Relaxed structures from a DFT study of interstitial C near the interface of SiO2 on the polar faces of 4H-SiC (model 3)

They can include metastable forms and reference structures, such as a clean host or a free molecule. Learned potentials proposed many of the starting structures, and made any amorphous part.

A periodic cell (C183H16O124Si238, charge -2), relaxed in HSE06:
561
Lattice="10.6704 11.089 0 -11.524 11.089 0 -0.2774 0.1456 26.3739" pbc="T T T"
C 4.104 4.504 0.644
C 3.68 15.567 0.642
C 2.839 18.556 0.597
C 1.933 2.174 0.747
C -0.977 3.015 0.741
C -5.596 9.631 0.686
C 5.45 9.652 0.725
C -3.533 11.889 0.661
C 7.578 11.871 0.681
C -6.521 12.619 0.72
C -1.404 14.089 0.73
C -4.397 14.873 0.689
C 6.696 14.851 0.706
C 0.009 0.043 0.756
C 1.173 5.224 0.77
C -1.786 5.984 0.793
C -4.789 6.703 0.78
C 6.289 6.722 0.795
C 3.295 7.512 0.79
C 0.439 8.188 0.754
C -2.576 8.976 0.843
C 8.468 8.968 0.836
C -8.705 10.404 0.824
C 2.372 10.439 0.845
C -0.409 11.135 0.801
C 4.59 12.611 0.756
C 1.571 13.219 0.775
C 0.718 16.292 0.756
C -2.241 17.054 0.812
C -0.112 19.252 0.798
Si -7.832 13.853 1.241
Si 0.722 3.507 1.343
Si -2.251 4.256 1.326
Si 2.876 5.788 1.33
Si -0.068 6.495 1.35
Si -6.092 7.932 1.312
Si -6.923 10.881 1.276
Si 4.089 10.88 1.306
Si -1.763 12.332 1.261
Si 9.318 12.352 1.275
Si -4.807 13.13 1.313
Si 6.291 13.108 1.337
Si 3.281 13.818 1.295
Si 0.311 14.537 1.312
Si -2.679 15.323 1.328
Si -5.696 16.083 1.319
Si 5.408 16.065 1.323
Si 2.426 16.812 1.282
Si -3.065 7.208 1.356
Si 4.978 7.947 1.359
Si 2.073 8.733 1.45
Si -0.826 9.428 1.395
Si -3.923 10.185 1.364
Si 7.122 10.176 1.376
Si -0.542 17.529 1.376
Si -3.521 18.285 1.373
Si 1.588 19.739 1.367
Si -1.328 20.523 1.407
Si -9.918 11.628 1.617
Si 1.21 11.59 1.625
C 0.742 3.498 3.239
C -2.244 4.243 3.223
C 2.878 5.722 3.238
C -3.083 7.214 3.243
C -6.096 7.936 3.208
C -3.938 10.162 3.241
C -6.939 10.882 3.196
C 4.171 10.896 3.245
C -1.81 12.361 3.202
C 9.293 12.364 3.204
C -4.81 13.114 3.206
C 6.3 13.113 3.225
C -7.817 13.848 3.176
C 3.298 13.85 3.212
C 0.32 14.576 3.224
C -2.675 15.32 3.225
C -5.674 16.071 3.215
C 5.426 16.067 3.213
C 2.45 16.814 3.192
C -0.091 6.471 3.251
C 5.024 7.949 3.264
C 2.043 8.686 3.345
C -0.91 9.412 3.294
C 7.156 10.162 3.257
C -0.53 17.542 3.26
C -3.515 18.299 3.256
C 1.604 19.75 3.259
C -1.361 20.508 3.287
C -9.92 11.627 3.41
C 1.177 11.633 3.441
Si 2.451 4.003 3.845
Si -3.525 5.477 3.841
Si -4.377 8.432 3.845
Si -5.229 11.386 3.84
Si -3.091 13.591 3.835
Si 8.009 13.602 3.84
Si -6.1 14.347 3.821
Si 5.006 14.342 3.839
Si 2.024 15.081 3.836
Si -3.955 16.558 3.845
Si 4.15 17.3 3.838
Si 0.302 1.794 3.901
Si -0.53 4.748 3.853
Si 4.579 6.224 3.857
Si 1.614 6.96 3.89
Si -1.366 7.698 3.88
Si 6.719 8.433 3.875
Si -7.362 9.166 3.857
Si 3.747 9.179 3.9
Si -2.213 10.644 3.86
Si 8.866 10.651 3.871
Si 5.864 11.386 3.864
Si -8.189 12.135 3.88
Si 2.905 12.127 3.906
Si -0.121 12.871 3.9
Si -0.96 15.812 3.853
Si 1.177 18.028 3.871
Si -1.807 18.777 3.882
Si 0.33 20.97 3.938
Si 0.769 9.893 3.972
C 2.457 3.994 5.749
C -3.523 5.475 5.739
C -4.381 8.426 5.743
C -5.229 11.381 5.739
C -3.094 13.598 5.739
C 8.01 13.603 5.741
C -6.089 14.343 5.726
C 5.015 14.345 5.738
C 2.029 15.089 5.743
C -3.949 16.561 5.745
C 4.155 17.303 5.736
C 0.316 1.786 5.786
C -0.526 4.742 5.755
C 4.586 6.216 5.755
C 1.607 6.95 5.787
C -1.38 7.693 5.777
C 6.728 8.429 5.769
C -7.363 9.171 5.756
C 3.744 9.176 5.796
C 0.752 9.905 5.849
C -2.232 10.644 5.763
C 8.867 10.647 5.769
C 5.877 11.385 5.763
C -8.2 12.13 5.771
C 2.898 12.134 5.797
C -0.115 12.879 5.792
C -0.954 15.825 5.754
C 1.181 18.039 5.766
C -1.805 18.781 5.775
C 0.33 20.987 5.815
Si -4.806 13.109 6.344
Si 0.753 3.513 6.382
Si -2.233 4.245 6.352
Si 2.884 5.72 6.38
Si -0.097 6.466 6.39
Si -3.09 7.2 6.363
Si -6.086 7.934 6.366
Si 5.016 7.937 6.384
Si 2.039 8.672 6.418
Si -0.957 9.414 6.414
Si -3.942 10.147 6.362
Si 7.157 10.149 6.378
Si -6.929 10.891 6.376
Si 4.172 10.896 6.396
Si -9.917 11.64 6.396
Si 1.177 11.644 6.409
Si -1.815 12.37 6.377
Si 9.284 12.373 6.38
Si 6.298 13.111 6.355
Si -7.788 13.859 6.368
Si 3.311 13.861 6.373
Si 0.325 14.599 6.384
Si -2.663 15.328 6.353
Si -5.662 16.07 6.352
Si 5.438 16.072 6.351
Si 2.456 16.807 6.374
Si -0.525 17.549 6.384
Si -3.516 18.286 6.372
Si 1.61 19.756 6.404
Si -1.384 20.502 6.408
C -2.226 4.248 8.238
C -4.805 13.104 8.231
C 6.295 13.109 8.24
C -2.651 15.333 8.239
C -5.66 16.07 8.241
C 5.435 16.075 8.239
C 0.758 3.511 8.274
C 2.882 5.721 8.273
C -0.093 6.474 8.283
C -3.086 7.203 8.251
C -6.09 7.933 8.258
C 5.012 7.931 8.273
C 2.034 8.675 8.31
C -0.957 9.418 8.309
C -3.942 10.138 8.255
C 7.159 10.14 8.267
C -6.937 10.889 8.261
C 4.164 10.894 8.278
C -9.921 11.641 8.295
C 1.175 11.645 8.307
C -1.81 12.366 8.258
C 9.289 12.368 8.259
C -7.792 13.857 8.251
C 3.306 13.863 8.258
C 0.334 14.601 8.277
C 2.454 16.813 8.267
C -0.517 17.562 8.278
C -3.508 18.288 8.257
C 1.607 19.763 8.296
C -1.38 20.507 8.302
Si -3.941 3.753 8.831
Si -4.367 14.838 8.829
Si 2.039 2.281 8.912
Si -0.952 3.002 8.869
Si 4.152 4.485 8.882
Si 1.178 5.238 8.907
Si -1.8 5.979 8.874
Si -4.79 6.712 8.862
Si 6.31 6.709 8.867
Si 3.306 7.437 8.921
Si 0.328 8.196 8.943
Si -2.656 8.914 8.917
Si -5.653 9.656 8.877
Si 5.445 9.657 8.886
Si -8.641 10.401 8.909
Si 2.457 10.403 8.916
Si -0.536 11.145 8.929
Si 10.561 11.145 8.925
Si -3.516 11.868 8.855
Si 7.582 11.87 8.861
Si -6.521 12.622 8.865
Si 4.577 12.627 8.872
Si 1.613 13.371 8.919
Si -1.378 14.088 8.87
Si 3.725 15.578 8.885
Si 0.753 16.326 8.909
Si -2.223 17.064 8.877
Si 2.878 18.526 8.916
Si -0.098 19.283 8.94
Si -3.081 20.001 8.918
C -0.95 2.992 10.749
C -3.935 3.755 10.695
C -4.781 6.716 10.74
C -3.522 11.856 10.729
C 7.576 11.858 10.732
C -6.531 12.621 10.749
C -4.361 14.84 10.693
C -5.204 17.802 10.743
C -0.116 0.065 10.837
C 4.146 4.485 10.773
C 1.173 5.241 10.805
C -1.783 5.983 10.758
C 3.299 7.432 10.829
C -2.643 8.904 10.832
C -5.655 9.649 10.763
C 5.443 9.651 10.769
C -8.643 10.406 10.806
C 2.455 10.409 10.81
C -0.542 11.154 10.841
C 4.567 12.626 10.755
C -9.481 13.378 10.822
C 1.618 13.379 10.828
C -1.375 14.079 10.75
C 3.717 15.58 10.778
C 0.749 16.331 10.81
C -2.204 17.071 10.763
C 2.87 18.522 10.827
C -3.068 19.992 10.832
C 0.334 8.21 10.863
C -0.091 19.299 10.862
Si -2.217 4.247 11.301
Si -5.224 4.987 11.293
Si -4.803 13.108 11.271
Si 6.295 13.111 11.272
Si -2.643 15.334 11.3
Si -5.65 16.072 11.292
Si 0.736 3.518 11.402
Si -0.092 6.477 11.448
Si -3.076 7.158 11.427
Si -6.075 7.919 11.379
Si 5.024 7.919 11.378
Si -3.944 10.137 11.378
Si 7.155 10.138 11.379
Si -6.926 10.891 11.381
Si 4.171 10.893 11.384
Si -9.919 11.65 11.428
Si 1.179 11.65 11.433
Si -1.859 12.381 11.42
Si 9.238 12.383 11.419
Si 0.311 14.605 11.404
Si -3.5 18.245 11.428
Si 2.871 5.699 11.457
Si -9.048 8.698 11.484
Si 2.05 8.7 11.48
Si -0.949 9.438 11.51
Si -7.764 13.867 11.458
Si 3.334 13.871 11.462
Si 2.444 16.793 11.468
Si -0.513 17.568 11.457
Si -1.376 20.527 11.507
C -2.188 4.259 13.124
C -5.24 4.992 13.107
C -4.809 13.088 13.08
C 6.289 13.09 13.081
C -2.616 15.348 13.121
C -5.669 16.08 13.106
C 5.03 7.887 13.249
C 0.706 3.526 13.283
C -6.069 7.884 13.253
C -3.957 10.112 13.253
C 7.141 10.114 13.252
C -6.905 10.887 13.265
C 4.191 10.888 13.268
C -9.919 11.685 13.311
C 1.181 11.685 13.316
C -1.916 12.396 13.347
C 9.183 12.396 13.345
C 0.282 14.613 13.284
C 2.864 5.676 13.406
C -0.068 6.49 13.361
C -3.07 7.109 13.352
C -9.015 8.729 13.421
C 2.084 8.729 13.409
C -7.728 13.875 13.439
C 3.371 13.878 13.44
C 2.437 16.771 13.428
C -0.487 17.583 13.379
C -3.496 18.198 13.354
C -0.94 9.467 13.473
C -1.371 20.555 13.468
Si 0.237 1.804 13.828
Si -2.816 2.661 13.844
Si 4.628 6.147 13.834
Si -4.356 8.354 13.827
Si 6.742 8.356 13.827
Si -5.198 11.426 13.761
Si 5.898 11.427 13.759
Si -0.188 12.89 13.83
Si -3.244 13.75 13.843
Si 4.207 17.231 13.847
Si -0.586 4.769 13.884
Si -3.561 5.269 13.863
Si 3.858 9.164 13.948
Si -8.164 12.117 13.904
Si 2.935 12.121 13.907
Si -5.876 14.395 13.87
Si 5.223 14.396 13.871
Si -1.01 15.855 13.878
Si -3.989 16.357 13.862
Si 2.388 3.919 14.022
Si 1.645 6.996 13.983
Si -1.382 7.688 13.999
Si -7.239 9.165 13.951
Si -2.32 10.666 13.988
Si 8.776 10.668 13.987
Si 1.962 15.007 14.028
Si 1.226 18.093 14.029
Si -1.81 18.777 14.003
Si -10.293 10.001 14.052
Si 0.814 9.999 14.06
C -3.935 3.736 15.085
C -4.364 14.824 15.084
O 0.087 1.881 15.439
O 4.838 5.962 15.444
O -5.071 11.649 15.376
O 6.024 11.652 15.373
O -0.337 12.961 15.441
O -0.888 4.852 15.519
O -6.237 5.937 15.456
H -1.398 7.652 15.481
O -4.384 8.25 15.451
O 6.715 8.26 15.45
O -8.105 11.931 15.525
O 3.002 11.95 15.528
O -1.313 15.922 15.509
H -1.829 18.749 15.485
O 1.748 7.179 15.608
O -6.859 9.141 15.58
O 4.236 9.141 15.579
O -2.64 10.681 15.622
O 8.458 10.688 15.621
O 2.05 3.643 15.656
O -10.095 10.256 15.696
O 1.039 10.25 15.703
O 1.625 14.725 15.658
O 1.355 18.298 15.666
H -3.934 3.728 16.169
H -4.363 14.819 16.168
Si -3.986 11.104 16.442
Si 7.111 11.112 16.438
Si 1.012 2.66 16.501
Si -5.538 8.738 16.473
Si 5.56 8.748 16.473
Si 0.591 13.737 16.503
Si -9.135 11.263 16.575
Si 1.991 11.266 16.587
Si 4.699 6.062 17.038
Si -0.574 4.899 17.107
Si -0.997 15.973 17.091
Si 4.295 17.126 17.051
Si 1.852 6.787 17.162
Si 1.45 17.851 17.219
O -4.794 9.945 17.258
O 6.306 9.954 17.258
O -9.822 12.546 17.312
O 1.279 12.539 17.319
O 7.478 12.301 17.445
O 0.006 3.438 17.497
O 0.614 5.872 17.491
O 3.169 5.927 17.465
O -5.871 7.522 17.483
O 5.236 7.53 17.482
O -3.613 12.282 17.458
O -0.411 14.522 17.497
O 0.177 16.963 17.478
O 2.762 16.964 17.469
O -6.062 15.924 17.724
O -8.395 10.527 17.79
O 2.766 10.574 17.805
O 5.089 15.931 17.765
O -2.175 16.577 18.023
O -1.736 5.505 18.062
O 1.786 7.978 18.23
O 1.418 18.931 18.419
Si -3.947 12.776 18.94
Si 7.199 12.765 18.947
O -4.54 14.275 18.944
O 6.655 14.287 18.994
Si -5.844 15.201 19.149
Si 5.335 15.203 19.188
O -0.53 7.664 19.42
Si -8.533 10.542 19.403
Si 2.648 10.55 19.422
Si -1.866 17.356 19.441
O -0.997 18.741 19.408
Si -1.439 6.309 19.475
Si 0.991 8.226 19.63
O -7.098 14.282 19.596
O 4.082 14.289 19.646
O -5.018 11.786 19.655
O 6.1 11.816 19.668
O 8.599 12.641 19.747
Si 0.499 19.303 19.716
O -9.946 9.826 19.817
O 1.238 9.828 19.837
O -2.566 12.779 19.774
O -7.277 9.648 19.915
O 3.924 9.657 19.888
O -2.894 6.766 19.991
O -8.51 12.048 20.001
O 2.681 12.05 20.048
O -3.313 17.736 20.006
O -5.579 16.357 20.234
O -5.068 5.266 20.278
O -0.708 5.226 20.44
O -1.053 16.292 20.36
O -5.215 7.913 20.473
O 6.015 7.928 20.471
Si -7.74 13.288 20.716
Si -4.305 6.608 20.752
Si 3.437 13.294 20.767
Si -4.733 17.63 20.753
O 1.616 7.482 20.903
Si -6.319 8.963 21.025
Si 4.884 8.968 21.001
O 0.954 18.72 21.166
Si -5.287 11.734 21.267
Si 5.878 11.746 21.285
Si 8.694 12.697 21.358
Si -2.536 12.883 21.385
O -6.575 12.629 21.623
O -5.517 10.196 21.723
O 5.665 10.207 21.718
O 4.612 12.658 21.68
O -8.687 14.139 21.691
O 2.487 14.155 21.739
O -1.385 3.025 21.773
O -2.178 14.39 21.811
Si -1.174 15.647 21.838
Si -0.696 4.471 21.869
O 7.19 12.438 21.932
O -4.013 12.463 21.932
O -7.269 8.129 22.02
O 3.97 8.11 21.979
O 9.604 11.527 21.984
O -1.49 11.853 22.004
O 2.971 5.68 22.098
O 2.364 16.78 22.098
Si 2.601 7.272 22.188
O -4.007 6.42 22.327
O -4.438 17.334 22.317
Si 2.063 18.36 22.296
O 0.758 4.326 22.519
O 0.25 15.247 22.453
Si 2.373 4.285 22.635
Si 1.852 15.337 22.636
O -1.859 16.768 22.771
O -1.607 5.328 22.86
O 8.69 9.462 23.3
Si -2.914 6.022 23.439
O -2.225 9.801 23.376
Si -3.313 16.989 23.418
O 1.945 7.752 23.547
Si 9.405 10.909 23.462
Si -1.601 11.306 23.527
O 1.623 18.666 23.859
O -11.322 10.989 24.147
O 2.845 4.076 24.181
O -2.364 7.341 24.165
O -0.214 11.697 24.186
O 2.243 15.26 24.217
Si -2.93 8.811 24.429
O 8.448 11.762 24.422
O -2.717 12.109 24.39
O -3.619 15.743 24.382
O -3.186 18.245 24.401
O -4.546 8.658 24.536
O 6.256 8.71 24.507
Si 7.864 8.675 24.461
O -3.543 5.083 24.569
O -7.08 9.019 24.689
O -5.235 11.085 24.669
O 5.769 11.175 24.746
O -4.836 13.509 24.742
O 6.825 13.571 24.685
O 4.785 15.075 24.665
O -6.169 15.749 24.675
O 3.687 9.21 24.811
O 3.651 17.42 24.781
O 3.511 6.505 24.89
H 0.129 7.706 25.031
Si -7.905 7.672 25.065
O 0.455 9.67 25.056
Si 3.458 15.842 25.146
Si 3.831 4.969 25.154
Si 2.612 7.93 25.159
Si -5.683 9.633 25.207
Si 5.155 9.711 25.236
Si -4.105 12.144 25.185
Si 7.066 12.066 25.203
Si -4.823 15.039 25.204
Si 6.293 14.969 25.233
C 0.687 8.42 25.642
Si 0.467 11.234 25.631
Si -10.747 11.466 25.572
O 1.326 1.947 25.721
O 8.442 9.341 25.807
O -2.498 9.408 25.85
O -9.387 10.542 25.79
O 1.153 12.844 25.81
H -1.221 3.187 26.017
H 0.873 5.362 26.045
H 4.286 12.742 26.033
H -6.793 12.754 25.997
H -1.658 14.249 26.006
H 0.396 16.447 26.031
H -2.046 6.148 26.077
H -5.042 6.843 26.06
H 5.993 6.892 26.073
H -2.495 17.224 26.097
H -0.395 19.406 26.075
